We ran PBE on monoclinic La1 O3 Sc1 [C2/m] (on the lattice of LaLuO3) and found that its mean distance to the nearest neighbour is 2.189 Å and its mean distance from the Sc site to its 4 nearest neighbours is 2.080 Å.
We ran HSE06 on orthorhombic Al1 As1 In1 Sb1 [Pmm2] (+1.2% uniaxial strain along [001]) and found that its calculated band gap is 0.7 eV.
When cubic Ir2 La1 [Fd-3m] (+2.4% uniaxial strain along [110], other dimensions held) is calculated with PBE, the energy relative to the unstrained cell is 8.504 meV/atom and the uniaxial stress, positive in tension is 5.914 GPa.
We ran PBEsol on cubic Ge1 S1 [Fm-3m] (on the lattice of GeSe) and found that its shear modulus (Hill average) is 40.66 GPa, its Young's modulus (Hill average) is 92.77 GPa, its elastic constant C11 is 117.3 GPa, its elastic constant C12 is 5.94 GPa, its elastic constant C44 is 32.88 GPa and its Poisson's ratio (Hill average) is 0.141.
When tetragonal Bi1 O4 Sb1 [I41/a] (at 7.5 GPa) is calculated with PBE, the change in volume is -5.769 %.
We ran PBEsol on tetragonal Ga1 Nb1 O6 Pb2 [P4/mmm] and found that its formation energy is -1.9 eV per atom.
We ran PBE on ZrTiH2 [Pm] (-0.75% biaxial strain in the (001) plane) and found that its density of states within about 0.4 eV of the Fermi level is 0.634 states/eV per atom, its energy relative to the unstrained cell is 0.940 meV/atom and its mean in-plane stress, positive in tension is -1.528 GPa.
We ran MEAM (force field) on tetragonal Co1 Fe2 Ni1 [P4/mmm] (remark: without LO-TO splitting) and found that its highest zone-center phonon frequency is 282 cm⁻¹.
We ran PBE on trigonal ordered In0.5Ga0.5P [P3m1] and found that its bulk modulus is 65 GPa.
We ran PBEsol on a 2D sheet of Pt1 Se2 and found that its ionization potential is 5.7 eV.
We ran MEAM (force field) on MnFe4 [I4/mmm] (remark: doubtful: it relaxed to a cell whose proportions differ from the given one's by over 8%) and found that its elastic constant C44 is 68.84 GPa, its Poisson's ratio (Hill average) is 0.384, its longitudinal speed of sound in a polycrystal is 5.315 km/s, its transverse speed of sound in a polycrystal is 2.309 km/s and its elastic Debye temperature is 340.1 K.
When Mn3Fe3O8 [R-3m] is calculated with PBE (remark: not the ground state), the net magnetic moment is 1.8 μB per atom.